First-principles data

Within transition-state theory on rev-vdW-DF2//r²SCAN+rVV10 (no better than guessing on published processes), the initial uptake of MoOCl4 after the inhibitor pyridine (100 Pa; a full layer wherever it stays) on TiN(100) (bare) versus OH-terminated a-Al$_2$O$_3$ at 7.2 per nm² (precursor pressure of 10 Pa) (remark: this method missed its lab check on sticking probabilities; first steps on ideal surfaces, not a film's selectivity; one patch of a glass that a learned potential made; the limits are for a further step that takes 1 s or no time; the slab has a lower form; this approach missed its lab check on selectivity; uptake on TiN(100) may be too high) is found to have a lower limit of log10 of the uptake rate on TiN(100) over that on Al2O3 (400 °C) of -4.4 and a upper limit of log10 of the uptake rate on TiN(100) over that on Al2O3 (400 °C) of 0.0.